Simulation summary

crystal, case, functional, remark, minimum Mo–Mo bond length [Å], longest Mo–Mo bond [Å], bond length between surface Mo and adsorbate Cl [Å]
clean Mo(110), "surface Mo atom (bonded to 10 Mo, and to Cl of the adsorbate; level with the adsorbate-free surface's top heavy atom; one of 6 alike) beside reacted GaCl3 (split into Ga (on Mo) and 3 × Cl (on Mo)), coverage 0.89 per nm²", r²SCAN+rVV10, other products may be lower, 2.64, 3.15, 2.50